Hf2MnO3 [#190] by HSE03 => calculated bandgap energy 0.00 eV
SrSn2Te3 [#71], (100) face, d_slab = 9.1 Å by HSE06 => ionization potential (IP) 4.41 eV
YScSi3Ge3 [C2/m] by PBEsol => formation enthalpy -0.45 eV per atom
UW3N8 [#221] by TM => average volume per atom 10.4 Å3/atom